According to r2SCAN0, monoclinic TaBiBa<sub>2</sub>O<sub>6</sub> (remark: without LO-TO splitting) has a maximum zone-center phonon frequency (no LO-TO splitting) of 809 cm⁻¹.